DFT results

* tetragonal WSi2 (I4/mmm, no. 139), vanadium incorporated on the W sublattice, 11.1% V-doped: GGA-PBE DOS within ~0.4 eV of E_F 0.186 states/eV per atom
* rhombohedral In6PAs4Sb (R3, no. 146): GGA-PBE a-axis length 7.586 angstrom, unit-cell parameter c 21.58 angstrom